First-principles data

We ran r²SCAN on La8Y2Mg (space group C2/m, no. 12) and found that its unscreened Drude plasma energy is 2.30 eV, its minimum unscreened ħω_p over polarizations is 2.10 eV, its lowest plasmon energy is 10.11 eV, its plasmonic FOM (−Re ε/Im ε) at 633 nm is 0.55, its percentage of solar radiation absorbed by an opaque slab is 31 % and its visible light transmittance of a 10 nm film is 22 %.